Simulation summary

NpNi2 in C2/m, La substituting for Np, 1 in 12
functional: PBEsol
substitution energy E$_{sub}$: -0.34 eV

CuAu-ordered copper indium sulfide in P$\bar{4}$m2, Ge-on-S substitution (GeS), 1-in-16 replacement
functional: r²SCAN
substitution energy E$_{sub}$: 2.63 eV

Zr$_2$FeAl$_3$ in R$\bar{3}$m, Ta-on-Zr substitution (TaZr), 1-in-8 replacement
functional: r²SCAN
substitution energy E$_{sub}$: 0.68 eV

Zn4SSeTe2 in R3m, No. 160, aluminum dopant on a zinc site (Al_Zn) (next to 3 S and 1 Te), sublattice concentration 1/16
functional: PBEsol
remark: doubtful
substitution energy E$_{sub}$: 0.73 eV